amorphous Si38H35C27 at 2.361 g/cm³ | r2SCAN with HSE06's shift (remark: a learned potential made the glass; this method failed a lab check: refractive index) | refractive index at 633 nm 2.547
amorphous silicon-boron-carbon-nitrogen (15 at.% Si, 30 at.% B, 35 at.% C and 20 at.% N, density 2.586 g/cm³) | r2SCAN+rVV10 (remark: a learned potential made the glass) | Young's modulus 261 GPa | mean coordination 3.50 | mean bond length 1.644 Å | formation energy -0.124 eV/atom | pressure 0.18 GPa